Simulation summary

compound; case; theory; remark; result
amorphous Si3N4 with 4.3 NH2 and 4.3 NH per nm²; reaction N-H* + HfCp(NMe2)3 → N-Hf(C5H5)(NMe2)2* + HNMe2 (HfCp(NMe2)3 = (cyclopentadienyl)tris(dimethylamido)hafnium), 1.16 nm² cell, gas at 10 Pa; transition-state theory on ωB97M-V//r2SCAN+rVV10; "r2SCAN+rVV10 missed its lab check on sticking probabilities; a lower, reacted state exists; its edge-sharing tetrahedra may be unusually reactive; one patch of a glass that a learned potential made; the slab has a lower form"; "base-10 logarithm of the per-site net rate in s⁻¹ at 150 °C, assuming no competing reactions 2.2; base-10 logarithm of the per-site net rate in s⁻¹ at 250 °C, assuming no competing reactions 1.0; base-10 logarithm of the per-site net rate in s⁻¹ at 350 °C, assuming no competing reactions 0.2; base-10 logarithm of the per-site net rate in s⁻¹ at 450 °C, assuming no competing reactions -0.4"
bare W(110); "reaction Mo(NMe2)4 → C8H23MoN4* + H* (by C-H scission; Mo(NMe2)4 = tetrakis(dimethylamido)molybdenum) at a full inhibitor layer of butanethiol (bound by BuSH → C4H9S* + ½ H2; 6.1 per nm²), less one molecule per cell,, 1.48 nm² cell, gas at 10 Pa"; transition-state theory on r2SCAN+rVV10; "not checked against measurements; from a constrained structure, not a true saddle; the final products' energy is unknown; the reference layer relaxed to a lower form; with estimated vibrations"; "base-10 logarithm of the per-site net rate in s⁻¹ at 150 °C, assuming no competing reactions -47.4; base-10 logarithm of the per-site net rate in s⁻¹ at 250 °C, assuming no competing reactions -39.5; base-10 logarithm of the per-site net rate in s⁻¹ at 350 °C, assuming no competing reactions -34.1"
bare Cu(111); "reaction AlHMe2 → AlHMe* + Me* (AlHMe2 = hydridodimethylaluminium) at a full inhibitor layer of aniline (bound by aniline → C6H6N* + ½ H2; 5.4 per nm²), 1.48 nm² cell, gas at 10 Pa"; transition-state theory on rev-vdW-DF2//r2SCAN+rVV10; "not checked against measurements; an inhibitor lifts off the surface, over an unknown barrier; from a constrained structure, not a true saddle; includes a rearrangement of the surface; other bonds change too; the inhibitors move aside, over an unknown barrier; the product can fall back, so it assumes a further step that takes 1 s; the top may be a constrained point on the way into the layer; with estimated vibrations"; "base-10 logarithm of the per-site net rate in s⁻¹ at 150 °C, assuming no competing reactions -6.7; base-10 logarithm of the per-site net rate in s⁻¹ at 250 °C, assuming no competing reactions -7.7; base-10 logarithm of the per-site net rate in s⁻¹ at 350 °C, assuming no competing reactions -8.4"
w-CoO(0001) with a bridging OH density of 5.7 × 10¹⁴ cm⁻² (Co native oxide model); "reaction C2H5O* → C2H4 + OH* at a full inhibitor layer of ethanol (bound by EtOH + OH* → C2H5O* + H2O; 5.7 per nm²), 1.40 nm² periodic slab model"; transition-state theory on HSE06-D3(BJ)//r2SCAN+rVV10; "r2SCAN+rVV10 missed its lab check on layers' densities and losses; the initial surface has a lower form; the loss may only thin the layer; the reference surface relaxed to a lower form; with estimated vibrations"; "base-10 logarithm of the per-site net rate in s⁻¹ at 150 °C, assuming no competing reactions -9.5; base-10 logarithm of the per-site net rate in s⁻¹ at 250 °C, assuming no competing reactions -5.1; base-10 logarithm of the per-site net rate in s⁻¹ at 350 °C, assuming no competing reactions -2.1; base-10 logarithm of the per-site net rate in s⁻¹ at 450 °C, assuming no competing reactions 0.1"
clean (100)-oriented TiN surface; "reaction TiBr4 → TiBr3* + Br* at a full inhibitor layer of aniline (bound by aniline → C6H6N* + ½ H2; 4.5 per nm²), less one molecule per cell,, surface cell area 1.78 nm², p = 10 Pa"; transition-state theory on rev-vdW-DF2//r2SCAN+rVV10; "not checked against measurements; from a constrained structure, not a true saddle; the product can fall back, so it assumes a further step that takes 1 s; the top may be a constrained point on the way into the layer; with estimated vibrations"; "base-10 logarithm of the per-site net rate in s⁻¹ at 250 °C, assuming no competing reactions -8.9; base-10 logarithm of the per-site net rate in s⁻¹ at 400 °C, assuming no competing reactions -9.9; base-10 logarithm of the per-site net rate in s⁻¹ at 550 °C, assuming no competing reactions -10.4"
amorphous Ta2O5 with 4.7 OH per 100 Å² of surface; "reaction Ru(tmm)(CO)3 → Ru(tmm)(CO)2* + CO (Ru(tmm)(CO)3 = tricarbonyl(trimethylenemethane)ruthenium) at a full inhibitor layer of butylphosphonic acid (bound by BuPO3H2 + OH* → PC4H10O3* + H2O; 4.7 per nm²), surface cell area 1.27 nm², p = 10 Pa"; transition-state theory on HSE06-D3(BJ)//r2SCAN+rVV10; "not checked against measurements; a structure isn't fully relaxed; from a constrained structure, not a true saddle; one patch of a glass that a learned potential made; other bonds change too; the final products' energy is unknown; the inhibitors move aside, over an unknown barrier; the slab has a lower form; with estimated vibrations"; "base-10 logarithm of the per-site net rate in s⁻¹ at 150 °C, assuming no competing reactions -119.3; base-10 logarithm of the per-site net rate in s⁻¹ at 250 °C, assuming no competing reactions -96.7; base-10 logarithm of the per-site net rate in s⁻¹ at 350 °C, assuming no competing reactions -81.3"
amorphous SiO2 with 4.1 OH per nm²; reaction O-H* + Co(iPr-amd)2 → O-Co(iPr-amd)* + HiPr-amd (Co(iPr-amd)2 = bis(N,N'-diisopropylacetamidinato)cobalt), 1.45 nm² cell, gas at 10 Pa; transition-state theory on HSE06-D3(BJ)//r2SCAN+rVV10; "r2SCAN+rVV10 missed its lab check on sticking probabilities; from a constrained structure, not a true saddle; its electronic state is in doubt; one patch of a glass that a learned potential made; the slab has a lower form; with estimated vibrations"; "base-10 logarithm of the per-site net rate in s⁻¹ at 150 °C, assuming no competing reactions 0.4; base-10 logarithm of the per-site net rate in s⁻¹ at 250 °C, assuming no competing reactions 0.5; base-10 logarithm of the per-site net rate in s⁻¹ at 350 °C, assuming no competing reactions -0.5; base-10 logarithm of the per-site net rate in s⁻¹ at 450 °C, assuming no competing reactions -1.5"
amorphous HfO2 with 6.7 OH per 100 Å² of surface; "reaction Hf(NO3)4 → Hf(NO3)3* + NO3* at a full inhibitor layer of (dimethylamino)trimethylsilane (bound by SiMe3(NMe2) + H* → SiC3H9* + C2H7N; 2.5 per nm²), surface cell area 1.19 nm², p = 10 Pa"; transition-state theory on r2SCAN+rVV10; "not checked against measurements; from a constrained structure, not a true saddle; one patch of a glass that a learned potential made; the product can fall back, so it assumes a further step that takes 1 s; the top may be a constrained point on the way into the layer; the top of the way in, as none of the reaction's own was located; with estimated vibrations"; "base-10 logarithm of the per-site net rate in s⁻¹ at 150 °C, assuming no competing reactions -4.3; base-10 logarithm of the per-site net rate in s⁻¹ at 250 °C, assuming no competing reactions -6.5; base-10 logarithm of the per-site net rate in s⁻¹ at 350 °C, assuming no competing reactions -8.0"
bare Ru(0001); "reaction Ru(tmm)(CO)3 → Ru(tmm)(CO)2* + CO* (Ru(tmm)(CO)3 = tricarbonyl(trimethylenemethane)ruthenium) at a full inhibitor layer of diethyl disulfide (bound by Et2S2 → 2 C2H5S*; 2.5 per nm²), 1.57 nm² cell, gas at 10 Pa"; transition-state theory on r2SCAN+rVV10; "not checked against measurements; from a constrained structure, not a true saddle; the inhibitors move aside, over an unknown barrier; the product can fall back, so it assumes a further step that takes 1 s; the top may be a constrained point on the way into the layer; with estimated vibrations"; "base-10 logarithm of the per-site net rate in s⁻¹ at 150 °C, assuming no competing reactions -6.2; base-10 logarithm of the per-site net rate in s⁻¹ at 250 °C, assuming no competing reactions -5.2; base-10 logarithm of the per-site net rate in s⁻¹ at 350 °C, assuming no competing reactions -5.4"
amorphous MoO3 with 4.1 OH per nm² (a model of molybdenum's native oxide); "reaction [C2H3O2]* + MoCl5 → Cl* + [C2H3O2]MoCl4* at a full inhibitor layer of acetic acid (bound by AcOH + OH* → C2H3O2* + H2O; 4.1 per nm²), 1.46 nm² cell, gas at 10 Pa"; transition-state theory on rev-vdW-DF2//r2SCAN+rVV10; "not checked against measurements; a structure isn't fully relaxed; from a constrained structure, not a true saddle; one patch of a glass that a learned potential made; the product can fall back, so it assumes a further step that takes 1 s; the reference layer relaxed to a lower form; with estimated vibrations"; "base-10 logarithm of the per-site net rate in s⁻¹ at 250 °C, assuming no competing reactions -5.8; base-10 logarithm of the per-site net rate in s⁻¹ at 400 °C, assuming no competing reactions -7.6; base-10 logarithm of the per-site net rate in s⁻¹ at 550 °C, assuming no competing reactions -8.6"
bare NiAl(110); "reaction HfCl4 → HfCl3* + Cl* at a full inhibitor layer of butanethiol (bound by BuSH → C4H9S* + ½ H2; 6.5 per nm²), 0.92 nm² cell, gas at 10 Pa"; transition-state theory on optB88-vdW//r2SCAN+rVV10; "not checked against measurements; an inhibitor lifts off the surface, over an unknown barrier; from a constrained structure, not a true saddle; includes a rearrangement of the surface; its electronic state is in doubt; the final products' energy is unknown; the inhibitors move aside, over an unknown barrier; with estimated vibrations"; "base-10 logarithm of the per-site net rate in s⁻¹ at 150 °C, assuming no competing reactions -31.1; base-10 logarithm of the per-site net rate in s⁻¹ at 250 °C, assuming no competing reactions -25.2; base-10 logarithm of the per-site net rate in s⁻¹ at 350 °C, assuming no competing reactions -21.2"
Si0.5Ge0.5(100)-(2×1), with one Cl on each dimer atom; reaction Cl* + PH2(tBu) → PH(tBu)* + HCl (PH2(tBu) = (tert-butyl)phosphine), 1.22 nm² cell, gas at 10 Pa; transition-state theory on rev-vdW-DF2//r2SCAN+rVV10; "this method missed its lab check on sticking probabilities; a lower, reacted state exists; one random arrangement of the alloy"; "base-10 logarithm of the per-site net rate in s⁻¹ at 150 °C, assuming no competing reactions -6.1; base-10 logarithm of the per-site net rate in s⁻¹ at 250 °C, assuming no competing reactions -4.9; base-10 logarithm of the per-site net rate in s⁻¹ at 350 °C, assuming no competing reactions -4.1; base-10 logarithm of the per-site net rate in s⁻¹ at 450 °C, assuming no competing reactions -3.5"